{"formula": "amorphous In-Ga oxide (In:Ga = 1:5)", "case": "O atom (neighbours Ga at 1.90 Å (which has 4 O), Ga at 2.00 Å (3 O), Ga at 2.02 Å (3 O), In at 2.31 Å (6 O); 2.87 Å from the defect) at an O vacancy holding one H (charge -1; as H on metal; the missing O was bonded to 3 Ga; nearest metals Ga at 2.0 Å, Ga at 2.2 Å, Ga at 2.2 Å, Ga at 3.4 Å and In at 3.5 Å)", "xc": "r2SCAN", "remark": "such values missed their lab check; a learned potential made the glass; it may ionize in a larger cell; metals trap two of the electrons, and in HSE06 such forms are almost never as stable as charge +1", "¹⁷O QCC (C_Q) [MHz]": -2.75, "ηQ": 0.54}
{"formula": "In-Zn-O in the amorphous phase (In:Zn at. ratio 2:1)", "case": "O atom (bonded to 4 In; 3.55 Å from the defect) at two interstitial H from a split H2 (charge 0; as one H on metal and a hydroxyl; the metals nearest to either H are Zn at 1.6 Å, Zn at 2.4 Å, In at 2.5 Å, Zn at 2.6 Å and In at 2.7 Å)", "xc": "HSE06 on r2SCAN geometries", "remark": "such values missed their lab check; a learned potential made the glass", "¹⁷O QCC (C_Q) [MHz]": 3.52}
{"formula": "In-Ga-O in the amorphous phase (In:Ga at. ratio 3:1)", "case": "O atom (bonded to 4 In; 3.80 Å from the defect) at an O vacancy (charge 0; the missing O was bonded to 4 In; nearest metals In at 1.7 Å, In at 2.2 Å, In at 2.4 Å, In at 2.8 Å and In at 3.3 Å)", "xc": "HSE06 on r2SCAN geometries", "remark": "such values missed their lab check; a learned potential made the glass; it may ionize in a larger cell", "¹⁷O QCC (C_Q) [MHz]": -2.81}
{"formula": "Ga-Zn-O in the amorphous phase (Ga:Zn at. ratio 1:1)", "case": "O atom (of a hydroxyl; neighbours Ga at 1.87 Å (which has 4 O), Zn at 2.04 Å (4 O); H at 0.967 Å; 0.97 Å from the defect) at an O vacancy holding two H (charge +2; as one H on metal and a hydroxyl; the missing O was bonded to 2 Ga and 1 Zn; nearest metals Zn at 1.7 Å, Ga at 1.8 Å, Ga at 3.0 Å, Ga at 3.1 Å and Ga at 3.6 Å)", "xc": "HSE06 on r2SCAN geometries", "remark": "such values missed their lab check; a learned potential made the glass; includes a lasting rearrangement of the glass; the sign means little, as η is near 1", "¹⁷O QCC (C_Q) [MHz]": 7.19, "ηQ": 0.86}
{"formula": "amorphous In-Ga-Zn oxide (In:Ga:Zn = 2:1:3)", "case": "O atom (bonded to 2 In, 1 Ga and 1 Zn; 3.28 Å from the defect) at an O vacancy (charge +2; the missing O was bonded to 1 In, 1 Ga and 2 Zn; nearest metals Zn at 2.2 Å, Ga at 2.3 Å, Zn at 2.4 Å, In at 2.6 Å and Zn at 3.4 Å)", "xc": "LAK on r2SCAN geometries", "remark": "such values missed their lab check; a learned potential made the glass", "¹⁷O QCC (C_Q) [MHz]": 2.23}
{"formula": "a-In–Ga–Zn–O with cation ratio In:Ga:Zn = 2:3:1", "case": "O atom (bonded to 2 In and 1 Ga; 3.58 Å from the defect) at an O vacancy (charge +2; the missing O was bonded to 1 In, 1 Ga and 1 Zn; nearest metals Zn at 1.7 Å, Ga at 1.9 Å, In at 2.3 Å, Ga at 3.5 Å and Ga at 3.8 Å)", "xc": "r2SCAN", "remark": "such values missed their lab check; a learned potential made the glass", "¹⁷O QCC (C_Q) [MHz]": 6.44, "ηQ": 0.23}
{"formula": "In-Zn-O in the amorphous phase (In:Zn at. ratio 5:1)", "case": "O atom (bonded to 4 In at 2.12 to 2.43 Å), defect-free quenched configuration #4", "xc": "r2SCAN", "remark": "such values missed their lab check; a learned potential made the glass", "¹⁷O QCC (C_Q) [MHz]": 1.59, "ηQ": 0.38}
{"formula": "In-Ga-O in the amorphous phase (In:Ga at. ratio 1:2)", "case": "O atom (bonded to 1 In and 2 Ga at 1.91 to 2.10 Å), defect-free quenched configuration #3", "xc": "r2SCAN", "remark": "such values missed their lab check; a learned potential made the glass", "¹⁷O QCC (C_Q) [MHz]": 3.38, "ηQ": 0.22}
{"formula": "Ga-Zn-O in the amorphous phase (Ga:Zn at. ratio 2:1)", "case": "O atom (bonded to 3 Ga; 2.97 Å from the defect) at an O vacancy (charge +2; the missing O was bonded to 3 Ga; nearest metals Ga at 2.1 Å, Ga at 2.1 Å, Ga at 2.6 Å, Ga at 2.8 Å and Zn at 2.9 Å)", "xc": "LAK on r2SCAN geometries", "remark": "such values missed their lab check; a learned potential made the glass", "¹⁷O QCC (C_Q) [MHz]": 5.44}
{"formula": "amorphous Ga2O3", "case": "O atom (bonded to 3 Ga; 2.85 Å from the defect) at an O vacancy (charge +2; the missing O was bonded to 3 Ga; nearest metals Ga at 2.0 Å, Ga at 2.2 Å, Ga at 2.6 Å, Ga at 3.1 Å and Ga at 3.4 Å)", "xc": "LAK on r2SCAN geometries", "remark": "such values missed their lab check; a learned potential made the glass", "¹⁷O QCC (C_Q) [MHz]": 4.55}
{"formula": "a-In–Ga–Zn–O with cation ratio In:Ga:Zn = 3:1:1", "case": "O atom (bonded to 3 In; to 4 In without the defect; 3.62 Å from the defect) at an O vacancy holding two H (charge 0; as two H on metals; the missing O was bonded to 2 In and 1 Ga; nearest metals In at 1.8 Å, Ga at 2.0 Å, In at 2.9 Å, Zn at 3.1 Å and In at 3.3 Å)", "xc": "LAK on r2SCAN geometries", "remark": "such values missed their lab check; a learned potential made the glass; includes a lasting rearrangement of the glass", "¹⁷O QCC (C_Q) [MHz]": 3.44}
{"formula": "a-In–Ga–Zn–O with cation ratio In:Ga:Zn = 1:2:1", "case": "O atom (bonded to 2 In and 1 Zn; 2.78 Å from the defect) at an O vacancy (charge +2; the missing O was bonded to 2 Ga and 2 Zn; nearest metals Ga at 2.1 Å, Zn at 2.2 Å, Zn at 2.5 Å, Ga at 2.6 Å and Ga at 3.4 Å)", "xc": "r2SCAN", "remark": "such values missed their lab check; a learned potential made the glass", "¹⁷O QCC (C_Q) [MHz]": 5.16, "ηQ": 0.56}
{"formula": "amorphous In-Ga-Zn oxide (In:Ga:Zn = 10:1:1)", "case": "O atom (neighbours In at 2.15 Å (which has 5 O), In at 2.16 Å (5 O), In at 2.16 Å (4 O), In at 2.52 Å (5 O); 2.48 Å from the defect) at an O vacancy holding one H (charge -1; as H on metal; the missing O was bonded to 3 In and 1 Ga; nearest metals In at 1.8 Å, Ga at 1.9 Å, In at 2.4 Å, In at 2.8 Å and In at 3.4 Å)", "xc": "HSE06 on r2SCAN geometries", "remark": "such values missed their lab check; a learned potential made the glass; it may ionize in a larger cell; metals trap two of the electrons, and in HSE06 such forms are almost never as stable as charge +1", "¹⁷O QCC (C_Q) [MHz]": 3.45, "ηQ": 0.50}
{"formula": "amorphous In-Ga-Zn oxide (In:Ga:Zn = 3:2:1)", "case": "O atom (bonded to 2 In, 1 Ga and 1 Zn at 1.87 to 2.23 Å), defect-free, quenched sample 5", "xc": "HSE06 on r2SCAN geometries", "remark": "such values missed their lab check; a learned potential made the glass", "¹⁷O QCC (C_Q) [MHz]": -2.94}
{"formula": "amorphous Ga-Zn oxide (Ga:Zn = 5:1)", "case": "O atom (bonded to 2 Ga and 1 Zn; 2.69 Å from the defect) at an O vacancy holding one H (charge -1; as H on metal; the missing O was bonded to 2 Ga and 1 Zn; nearest metals Ga at 1.6 Å, Ga at 1.6 Å, Zn at 2.3 Å, Ga at 2.9 Å and Ga at 3.1 Å)", "xc": "r2SCAN", "remark": "such values missed their lab check; a learned potential made the glass; metals trap two of the electrons", "¹⁷O QCC (C_Q) [MHz]": 5.71, "ηQ": 0.35}
{"formula": "amorphous In-Ga oxide (In:Ga = 2:1)", "case": "O atom (bonded to 2 In and 2 Ga; 3.22 Å from the defect) at an O vacancy holding one H (charge +1; as H on metal; the missing O was bonded to 2 In and 1 Ga; nearest metals Ga at 1.9 Å, In at 2.3 Å, In at 2.6 Å, In at 3.2 Å and In at 3.4 Å)", "xc": "HSE06 on r2SCAN geometries", "remark": "such values missed their lab check; a learned potential made the glass", "¹⁷O QCC (C_Q) [MHz]": -2.32}
{"formula": "Ga-Zn-O in the amorphous phase (Ga:Zn at. ratio 1:2)", "case": "O atom (bonded to 4 Zn; 3.81 Å from the defect) at interstitial H (charge +1; as a hydroxyl; nearest metals Zn at 2.3 Å, Zn at 2.5 Å, Ga at 2.6 Å, Zn at 2.8 Å and Zn at 2.9 Å)", "xc": "LAK on r2SCAN geometries", "remark": "such values missed their lab check; a learned potential made the glass", "¹⁷O QCC (C_Q) [MHz]": 3.60}
{"formula": "amorphous In-Ga oxide (In:Ga = 1:1)", "case": "O atom (bonded to 2 In and 1 Ga; 2.84 Å from the defect) at an O vacancy holding one H (charge -1; as H on metal; the missing O was bonded to 4 In; nearest metals In at 2.0 Å, In at 2.1 Å, In at 2.3 Å, In at 2.4 Å and In at 3.8 Å)", "xc": "HSE06 on r2SCAN geometries", "remark": "such values missed their lab check; a learned potential made the glass; it may ionize in a larger cell; metals trap two of the electrons, and in HSE06 such forms are almost never as stable as charge +1", "¹⁷O QCC (C_Q) [MHz]": 5.25}
{"formula": "a-In–Ga–Zn–O with cation ratio In:Ga:Zn = 1:4:1", "case": "O atom (neighbours Ga at 1.92 Å (which has 4 O), Zn at 2.13 Å (4 O), In at 2.14 Å (6 O), In at 2.16 Å (5 O); 3.77 Å from the defect) at an O vacancy holding two H (charge 0; as two H on metals; the missing O was bonded to 2 Ga and 1 Zn; nearest metals Ga at 1.8 Å, Ga at 2.4 Å, Zn at 2.6 Å, Ga at 3.0 Å and Ga at 3.6 Å)", "xc": "HSE06 on r2SCAN geometries", "remark": "such values missed their lab check; a learned potential made the glass; includes a lasting rearrangement of the glass", "¹⁷O QCC (C_Q) [MHz]": 2.80, "ηQ": 0.13}
{"formula": "In-Zn-O in the amorphous phase (In:Zn at. ratio 1:5)", "case": "O atom (bonded to 4 Zn at 1.89 to 2.18 Å), defect-free quenched configuration #4", "xc": "r2SCAN", "remark": "such values missed their lab check; a learned potential made the glass", "¹⁷O QCC (C_Q) [MHz]": -2.15, "ηQ": 0.19}
{"formula": "In-Zn-O in the amorphous phase (In:Zn at. ratio 1:2)", "case": "O atom (bonded to 4 In; 3.52 Å from the defect) at interstitial H (charge +1; as a hydroxyl; nearest metals Zn at 2.3 Å, Zn at 2.4 Å, In at 2.5 Å, Zn at 2.5 Å and Zn at 2.6 Å)", "xc": "HSE06 on r2SCAN geometries", "remark": "such values missed their lab check; a learned potential made the glass", "¹⁷O QCC (C_Q) [MHz]": 1.49}
{"formula": "a-In–Ga–Zn–O with cation ratio In:Ga:Zn = 2:1:2", "case": "O atom (bonded to 2 Ga and 2 Zn at 1.90 to 2.05 Å), defect-free quenched configuration #6", "xc": "r2SCAN", "remark": "such values missed their lab check; a learned potential made the glass", "¹⁷O QCC (C_Q) [MHz]": -2.37, "ηQ": 0.74}
{"formula": "amorphous Ga-Zn oxide (Ga:Zn = 1:5)", "case": "O atom (bonded to 1 Ga and 2 Zn; 3.50 Å from the defect) at an O vacancy (charge +2; the missing O was bonded to 2 Ga and 1 Zn; nearest metals Ga at 2.1 Å, Zn at 2.6 Å, Zn at 3.0 Å, Ga at 3.3 Å and Zn at 3.4 Å)", "xc": "HSE06 on r2SCAN geometries", "remark": "such values missed their lab check; a learned potential made the glass", "¹⁷O QCC (C_Q) [MHz]": 5.68}
{"formula": "a-In–Ga–Zn–O with cation ratio In:Ga:Zn = 1:3:2", "case": "O atom (bonded to 1 In, 1 Ga and 1 Zn; 2.98 Å from the defect) at interstitial H (charge -1; as H on metal; nearest metals Ga at 1.8 Å, Zn at 1.8 Å, Zn at 2.8 Å, In at 2.9 Å and Ga at 3.1 Å)", "xc": "r2SCAN", "remark": "such values missed their lab check; a learned potential made the glass; usually not the lowest form at this charge", "¹⁷O QCC (C_Q) [MHz]": 5.28, "ηQ": 0.84}